DFT results

compound & case & theory & remark & thermochemical threshold energy at 0 K [eV] \\
\hline
breakup of a free Cr(PF$_3$) molecule into atomic chromium and PF$_3$⁻ on electron capture & - & ωB97M-V//ωB97X-D3(BJ) & not checked against measurements & 0.34 \\
the gas-phase dissociative ionization e⁻ + SiMe3(OiPr) → SiMe2(OiPr) + CH3⁺ + 2 e⁻ & - & r2SCAN-D4//ωB97X-D3(BJ) & not checked against measurements & 13.80 \\
electron-induced loss of a singly charged chlorine cation from gas-phase GeClBr$_2$ leaving neutral GeBr$_2$ and 2 free electrons & - & ωB97M-V//ωB97X-D3(BJ) & not checked against measurements & 14.99 \\
gas-phase ion-pair dissociation e⁻ + CrO$_2$Cl → CrOCl⁺ + O⁻ + e⁻ & - & ωB97M-V//ωB97X-D3(BJ) & not checked against measurements; unsure, as CCSD(T) disagrees; a ground state's spin is unsure & 11.99 \\
gas-phase dissociative ionization e⁻ + BCl3(NMe3) → BCl2(NMe3) + Cl⁺ + 2 e⁻ & - & PBE0-D3(BJ)//ωB97X-D3(BJ) & not checked against measurements & 17.82 \\
the gas-phase dissociative ionization e⁻ + SiBr(NMe2)2 → Si(NMe2)2 + Br⁺ + 2 e⁻ & - & ωB97M-V//ωB97X-D3(BJ) & not checked against measurements & 13.77 \\
the gas-phase dissociative electron attachment e⁻ + AlF3(NHMe2) → AlF2(NHMe2) + F⁻ & - & r2SCAN-D4//ωB97X-D3(BJ) & not checked against measurements & 3.75 \\
the gas-phase dissociative ionization e⁻ + MgCl(NCO) → MgCl + NCO⁺ + 2 e⁻ & - & r2SCAN-D4//ωB97X-D3(BJ) & not checked against measurements & 16.28 \\
the gas-phase dissociative electron attachment e⁻ + Mo(NtBu)2Me → Mo(NtBu)2⁻ + CH3 & - & r2SCAN-D4//ωB97X-D3(BJ) & not checked against measurements & 1.55 \\
gas-phase ion-pair dissociation e⁻ + Hf(O)H$_2$ → Hf(O)H⁺ (rearranged) + H⁻ + e⁻ & - & PBE0-D3(BJ)//ωB97X-D3(BJ) & not checked against measurements & 9.59 \\
electron-attachment-induced dissociation of gaseous CoO into O⁻ and a neutral cobalt atom & - & B2GP-PLYP-D3(BJ)//ωB97X-D3(BJ) & not checked against measurements; spin-contaminated & 1.98 \\
dissociative attachment process e + Si$_2$H$_5$Cl → Cl + Si$_2$H$_5$⁻ in the gas phase & parent molecule: chlorodisilane & CCSD(T)//ωB97X-D3(BJ) & not checked against measurements & 2.67 \\